With r2SCAN+rVV10, we obtain for Nb(110) slab, initially bare, with F surface coverage of 3.3 atoms per square nanometre (cell area 0.92 nm²) (remark: from a provisional projection) a mean F-Nb ICOHP (added F bonded to 3 Nb) of -2.11 eV and a mean F-Nb bond order ICOBI (added F bonded to 3 Nb) of 0.22.